Calculated properties

Task: estimate the RPBE result for GaAs (gallium arsenide) (F4̄3m, no. 216) (in uniaxial strain normal to (100), lateral lattice held).
Answer: σ_true at 18% tensile strain 12.3 GPa, σ_true at 21% tensile strain 13.4 GPa, σ_true at 24% tensile strain 14.2 GPa, σ_true at 27% tensile strain 14.8 GPa, σ_true at 30% tensile strain 15.1 GPa and σ_true at 33% tensile strain 15.2 GPa

Task: estimate the PBEsol result for an ordered substitutional alloy with Sn occupying 1/8 of the Si sites in Si (silicon) (Fd3̄m, no. 227) (neutral Si7Sn cell of symmetry P-43m, in tension along [111], other stresses relaxed).
Answer: σ_true at 15% tensile strain 16.8 GPa, σ_true at 17.5% tensile strain 17.4 GPa, σ_true at 20% tensile strain 17.2 GPa and σ_true at 22.5% tensile strain 16.7 GPa

Task: estimate the r2SCAN result for TaN (Fm-3m) (in tension along [111], other stresses relaxed) (remark: in r2SCAN the structure is unstable, or nearly so, even before it's strained).
Answer: σ_true at 45% tensile strain 102.6 GPa, σ_true at 47.5% tensile strain 104.4 GPa, σ_true at 50% tensile strain 105.3 GPa, σ_true at 52.5% tensile strain 105.3 GPa, σ_true at 55% tensile strain 104.6 GPa and σ_true at 57.5% tensile strain 103.4 GPa